Computed values

1. Al₂Co₃Hf (P3̄m1, no. 164): DFT (r2SCAN) density of states within about 0.4 eV of the Fermi level 0.373 states/eV per atom, spin polarisation near the Fermi level 51.81 %, largest spin moment on one atom 0.970 μB
2. Si₈CGe₇ (Pm, no. 6), Sn_Si center (site 3 of 8), 1 of 16 replaced: hybrid DFT (HSE06) density of states within about 0.4 eV of the Fermi level 0.046 states/eV per atom